Within rev-vdW-DF2, RuH(PF3)3 adsorbed on Ru(0001) (remark: some starts fell apart, so it may be short-lived) is found to have a minimum Ru-Ru bond length between adsorbate and surface of 2.65 angstrom, a shortest interfacial H–Ru bond, adsorbate H to surface Ru of 1.96 angstrom, a d_max(Ru-P) within the adsorbate of 2.21 angstrom, a d_max(F-P) within the adsorbate of 1.59 angstrom and an adsorbate Ru–H bond length of 1.93 angstrom.
RuCp2 adsorbed on Al-terminated RuAl(100) precovered with 22.3 Ru per nm² (supercell area of 1.61 nm²) was studied in rev-vdW-DF2 (remark: it may split as it lands; the search may have missed a lower arrangement of the layer), where its minimum Ru-Ru bond length between adsorbate and surface equals 2.30 angstrom, its shortest interfacial C–Ru bond, adsorbate C to surface Ru equals 2.10 angstrom, its d_max(C-C) within the adsorbate equals 1.51 angstrom and its d_max(Ru-C) within the adsorbate equals 2.37 angstrom.